r2SCAN+SOC run on Pd4In3 [R-3] finished: density of states within about 0.4 eV of the Fermi level = 0.354 states/eV per atom
PBEsol run on (100)-oriented YZn4Ga2 surface [Cmmm], 10.1 Å slab finished: surface energy = 1.25 J/m²
r2SCAN run on ZrTa2MoGe2 [Fmm2] finished: lattice constant a = 5.286 Å, lattice constant b = 8.836 Å, lattice constant c = 8.794 Å, density = 11.23 g/cm³, mean distance to the nearest neighbour = 2.670 Å, mean distance from Ge to its 10 nearest neighbours = 2.679 Å
r2SCAN run on Ti3Co4Al [P4/mmm] finished: density of states within about 0.4 eV of the Fermi level = 0.400 states/eV per atom, spin polarisation near the Fermi level = 81.55 %, largest spin moment on one atom = 1.197 μB
r2SCAN+SOC run on AgIn4 [I4/m] finished: volume = 23.9 Å³ per atom
r2SCAN+SOC run on Zr4IrPt [P4/mcc], neutral Pt interstitial, 24-atom cell (remark: doubtful: the average over energy may be far from the value at the Fermi level itself, and can even change the other way) finished: density of states within about 0.4 eV of the Fermi level = 0.954 states/eV per atom
LDA run on CsBi2F7, film with its surfaces parallel to the (100) planes, approximately 7 Å thick, indexed in the ordered unit cell, with Br on the outermost F sites finished: electron affinity = 4.15 eV
MS1 run on MgVI4 [P2/m], ultrathin sheet, 1 ML finished: largest spin moment on one atom = 2.653 μB
PBEsol run on Pd12AuIn3 [P4/mmm], point defect Ge_In (site 2 of 2), substitution level 1/6 finished: density of states within about 0.4 eV of the Fermi level = 0.801 states/eV per atom
PBEsol run on (311)-oriented L12 FePd3 surface [Pm-3m], 6.9 Å slab finished: surface energy = 2.04 J/m²
HSE12s run on (10-10)-oriented Sn2GeSi surface [P-3m1], 11.0 Å film with H-terminated surfaces (remark: doubtful: this k-mesh is coarse for a metal) finished: work function = 4.13 eV
PET-MAD-S 1.6 (machine-learned potential) run on YInGeS4 [P2_1], neutral point defect V_In, 28-atom simulation cell, with respect to the elemental phases finished: formation energy = 1.05 eV
vdW-DF-C09 run on InAu2Bi [Pmmn], point defect Pb_In, substitution level 1/8 (remark: doubtful: it includes the strain energy of another functional's geometry) finished: substitution energy = 0.44 eV
HSE06 run on AgAl7 [P4/mmm], neutral point defect V_Ag, Al-rich environment, 32 atoms per supercell (remark: doubtful: it includes the strain energy of another functional's geometry) finished: formation energy = 0.65 eV
OFR2 run on TaNbFe2B2 [Amm2], Ga substituting for B (site 1 of 2), 1 in 10 finished: density of states within about 0.4 eV of the Fermi level = 0.389 states/eV per atom, spin polarisation near the Fermi level = -9.18 %, net spin moment of the cell = 20.03 μB, largest spin moment on one atom = 2.378 μB
r2SCAN run on ScZr2Ni2 [P4/mbm] finished: density of states within about 0.2 eV of the Fermi level = 0.932 states/eV per atom